{"compound": "monoclinic Al4 As1 P1 Sb2", "space_group": "Cm, #8", "system": "(010)-oriented surface, 8.3 Å film", "method": "GGA-PBEsol", "ionization energy [eV]": 5.19}
{"compound": "tetragonal Ag1 Al1 Cd2 S4", "space_group": "I-42m, #121", "system": "(100)-oriented surface, 8.6 Å film", "method": "r²SCAN", "ionization energy [eV]": 6.48}
{"compound": "rhombohedral Ba1 Se1 Sr1 Te1", "space_group": "R3m, #160", "system": "(11-20)-oriented surface, 4.6 Å film", "method": "r²SCAN", "ionization energy [eV]": 4.64}
{"compound": "UCdO4", "space_group": "Cmmm", "system": "(010) surface, 7.1 Å film", "method": "HSE", "ionization energy [eV]": 7.81}
{"compound": "Ca1 Cl4 Mn1", "system": "Ga-for-Mn substitution in a sheet, 1 in 6", "method": "GGA-PBEsol", "ionization energy [eV]": 5.58}
{"compound": "tetragonal Ag2 Be1 I4", "space_group": "I-42m, #121", "system": "(101)-oriented surface, 5.6 Å film", "method": "HSE", "ionization energy [eV]": 6.67}
{"compound": "BiSO3F", "space_group": "P21/m", "system": "(100) surface, 9.1 Å film", "method": "r²SCAN", "ionization energy [eV]": 6.87}
{"compound": "Cs3IrH6", "space_group": "Fm-3m", "system": "(110) surface, 9.5 Å film", "method": "GGA-PBEsol", "ionization energy [eV]": 3.36}